| crystal | symmetry | method | result |
|---|---|---|---|
| C16H10Se4 | #14 | r2SCAN+rVV10 | occupation n_2p per C atom 3.0; occupation n_1s per H atom 0.7; band center ε_1s − E_VBM of occupied H states -6.91 eV; occupation n_4p per Se atom 4.0; band center ε_4p − E_VBM of occupied Se states -3.91 eV |
| CaRe3(OH)3S4·3H2O | #147 | r2SCAN+rVV10 | occupation n_3p per S atom 4.5; band center ε_3p − E_VBM of occupied S states -2.77 eV |
| Yb2PI | #166 | r2SCAN+rVV10 | occupation n_5d per Yb atom 1.7; occupation n_4f per Yb atom 13.8; mean energy of the filled ytterbium 4f states measured from the Fermi level -0.20 eV; occupation n_3p per P atom 3.9; mean energy of the filled phosphorus 3p states measured from the Fermi level -2.83 eV; occupation n_5p per I atom 5.1 |
| Ho2Te4O11 | C2/c | r2SCAN meta-GGA | occupation n_2p per O atom 5.0; band center ε_2p − E_VBM of occupied O states -2.66 eV |
| Rh3Pt5 | Cmmm | r2SCAN meta-GGA | occupation n_4d per Rh atom 8.2; mean energy of the filled rhodium 4d states measured from the Fermi level -2.74 eV; occupation n_5d per Pt atom 8.9; mean energy of the filled platinum 5d states measured from the Fermi level -3.69 eV |
| Ti2NiPdGe2 | #6 | r2SCAN meta-GGA | occupation n_4s per Ge atom 1.4; band center ε_4s − E_VBM of occupied Ge states -8.92 eV; occupation n_4p per Ge atom 3.3; band center ε_4p − E_VBM of occupied Ge states -2.91 eV |
| Sc2Ta4Zn3C3 | #15 | r2SCAN meta-GGA | occupation n_3d per Sc atom 1.8; mean energy of the filled scandium 3d states measured from the Fermi level -2.30 eV; occupation n_5d per Ta atom 4.1; mean energy of the filled tantalum 5d states measured from the Fermi level -3.04 eV; occupation n_3d per Zn atom 9.9; mean energy of the filled zinc 3d states measured from the Fermi level -7.11 eV |
| VNi2Ir2 | #12 | r2SCAN meta-GGA | occupation n_3d per V atom 3.9; mean energy of the filled vanadium 3d states measured from the Fermi level -2.51 eV; occupation n_3d per Ni atom 8.8; mean energy of the filled nickel 3d states measured from the Fermi level -2.12 eV; occupation n_5d per Ir atom 7.9; mean energy of the filled iridium 5d states measured from the Fermi level -3.82 eV |
| V2PdN | R3m | r2SCAN meta-GGA | occupation n_3d per V atom 3.7; mean energy of the filled vanadium 3d states measured from the Fermi level -2.59 eV; occupation n_4d per Pd atom 9.2; mean energy of the filled palladium 4d states measured from the Fermi level -3.41 eV; occupation n_2p per N atom 4.1; mean energy of the filled nitrogen 2p states measured from the Fermi level -6.75 eV |
| C21H13ClO | P-1 | r2SCAN+rVV10 | occupation n_2p per C atom 2.8; band center ε_2p − E_VBM of occupied C states -4.91 eV; occupation n_1s per H atom 0.7; band center ε_1s − E_VBM of occupied H states -5.93 eV; occupation n_2p per O atom 4.6; band center ε_2p − E_VBM of occupied O states -3.15 eV |
| SrAl2Sb2 | #166 | r2SCAN+rVV10 | occupation n_3p per Al atom 2.0; occupation n_5s per Sb atom 1.5; band center ε_5s − E_VBM of occupied Sb states -10.31 eV; occupation n_5p per Sb atom 4.1; band center ε_5p − E_VBM of occupied Sb states -3.33 eV |
| La6NiIr3 | #11 | r2SCAN meta-GGA | occupation n_5d per La atom 2.1; mean energy of the filled lanthanum 5d states measured from the Fermi level -2.25 eV; occupation n_4f per La atom 0.2; mean energy of the filled lanthanum 4f states measured from the Fermi level -2.16 eV; occupation n_5d per Ir atom 8.0; mean energy of the filled iridium 5d states measured from the Fermi level -2.71 eV |